At the r²SCAN+U level, orthorhombic NaMn$_{2}$VF$_{8}$ (Cmmm, #65) shows a site-averaged Mn spin moment (incl. induced contributions) of 5 μ_B and a site-averaged V spin moment (incl. induced contributions) of 2 μ_B. According to DFT (r2SCAN), monoclinic Ra$_{2}$GdAg$_{5}$S$_{6}$ (C2/m, #12) has a site-averaged Gd spin moment (incl. induced contributions) of 7 μ_B. At the r²SCAN+U level, hexagonal CsCrF$_{4}$ (P-62m, #189) shows a site-averaged Cr spin moment (incl. induced contributions) of 3 μ_B. According to r²SCAN+U, triclinic K$_{2}$Ni(H$_{2}$P$_{2}$O$_{7}$)$_{2}$·2H$_{2}$O (P-1, #2) has a site-averaged Ni spin moment (incl. induced contributions) of 2 μ_B. At the DFT (r2SCAN) level, tetragonal ScRh$_{4}$PdGa$_{2}$ (P4/mmm, #123) shows a site-averaged Rh spin moment (incl. induced contributions) of 0.22 μ_B and a site-averaged Pd spin moment (incl. induced contributions) of 0.33 μ_B. At the DFT (r2SCAN) level, cubic NbCo$_{4}$Ga (F-43m, #216) shows a site-averaged Co spin moment (incl. induced contributions) of 1.5 μ_B. At the DFT (r2SCAN) level, KGdMnTe3 (Cmcm) shows a site-averaged Gd spin moment (incl. induced contributions) of 6.99 μ_B and a site-averaged Mn spin moment (incl. induced contributions) of 4.85 μ_B. According to r²SCAN+U, K2NiRh2O6 (C2/m) has a site-averaged Ni spin moment (incl. induced contributions) of 2 μ_B and a site-averaged Rh spin moment (incl. induced contributions) of 1 μ_B. According to DFT (r2SCAN), orthorhombic Mg$_{14}$CoVO$_{16}$ (Pmmm, #47) has a site-averaged Co spin moment (incl. induced contributions) of 2.81 μ_B and a site-averaged V spin moment (incl. induced contributions) of 2.83 μ_B. According to DFT (r2SCAN), orthorhombic HfTaCo$_{2}$ (Cmcm, #63) has a site-averaged Co spin moment (incl. induced contributions) of 1.45 μ_B. At the DFT (r2SCAN) level, orthorhombic RbFe$_{2}$Te$_{3}$ (Cmcm, #63) shows a site-averaged Fe spin moment (incl. induced contributions) of 3.68 μ_B. According to DFT (r2SCAN), orthorhombic Nd$_{2}$CuO$_{4}$ (Cmce, #64) has a site-averaged Cu spin moment (incl. induced contributions) of 0.65 μ_B. At the DFT (r2SCAN) level, tetragonal Sc$_{5}$Co$_{2}$Te (I4/mcm, #140) shows a site-averaged Co spin moment (incl. induced contributions) of 0.48 μ_B. According to r²SCAN+U, orthorhombic Ag$_{2}$NiScF$_{7}$ (Imm2, #44) has a site-averaged Ni spin moment (incl. induced contributions) of 2 μ_B. At the r²SCAN+U level, MgFeSnO4 (Imma) shows a site-averaged Fe spin moment (incl. induced contributions) of 4 μ_B. According to DFT (r2SCAN), Zr2VAu (P4/mmm) has a site-averaged V spin moment (incl. induced contributions) of 1.76 μ_B. According to DFT (r2SCAN), monoclinic AgPd(SO$_{4}$)$_{2}$ (C2/m, #12) has a site-averaged Pd spin moment (incl. induced contributions) of 1 μ_B. According to r²SCAN+U, RbVBP2O8(OH) (P21/c) has a site-averaged V spin moment (incl. induced contributions) of 2 μ_B. At the DFT (r2SCAN) level, orthorhombic ScMn$_{2}$BC (Cmcm, #63) shows a site-averaged Mn spin moment (incl. induced contributions) of 1.47 μ_B. According to DFT (r2SCAN), orthorhombic TmCoSn (Pnma, #62) has a site-averaged Co spin moment (incl. induced contributions) of 1.26 μ_B. At the r²SCAN+U level, triclinic KNi(SeO$_{4}$)$_{2}$ (P-1, #2) shows a site-averaged Ni spin moment (incl. induced contributions) of 1 μ_B. At the DFT (r2SCAN) level, monoclinic K$_{2}$Na$_{3}$OsO$_{6}$ (C2/m, #12) shows a site-averaged Os spin moment (incl. induced contributions) of 1 μ_B. At the DFT (r2SCAN) level, trigonal LaCoRuO$_{6}$ (P312, #149) shows a site-averaged Co spin moment (incl. induced contributions) of 0.28 μ_B and a site-averaged Ru spin moment (incl. induced contributions) of 2.27 μ_B. At the DFT (r2SCAN) level, orthorhombic SmCrO$_{3}$ shows a site-averaged Cr spin moment (incl. induced contributions) of 2.93 μ_B. At the r²SCAN+U level, monoclinic Ag$_{5}$Mn$_{2}$F$_{12}$ (C2/m, #12) shows a site-averaged Mn spin moment (incl. induced contributions) of 4 μ_B. According to DFT (r2SCAN), rhombohedral Cs$_{2}$Co$_{3}$CrF$_{12}$ (R-3m, #166) has a site-averaged Co spin moment (incl. induced contributions) of 3.31 μ_B and a site-averaged Cr spin moment (incl. induced contributions) of 2.95 μ_B. According to r²SCAN+U, tetragonal CrTiSnO$_{6}$ (P4$_{2}$nm, #102) has a site-averaged Cr spin moment (incl. induced contributions) of 2 μ_B. According to r²SCAN+U, orthorhombic BaEuMgBi$_{2}$ (Cmc2$_{1}$, #36) has a site-averaged Eu spin moment (incl. induced contributions) of 6.96 μ_B. According to r²SCAN+U, EuPo (Fm-3m) has a site-averaged Eu spin moment (incl. induced contributions) of 6.98 μ_B. According to r²SCAN+U, rhombohedral Na$_{2}$CaMnF$_{6}$ (R3, #146) has a site-averaged Mn spin moment (incl. induced contributions) of 5 μ_B. At the DFT (r2SCAN) level, rhombohedral GdBN$_{2}$ (R-3c, #167) shows a site-averaged Gd spin moment (incl. induced contributions) of 7 μ_B. At the r²SCAN+U level, monoclinic Na$_{2}$TlMoF$_{6}$ (P2$_{1}$/c, #14) shows a site-averaged Mo spin moment (incl. induced contributions) of 3 μ_B.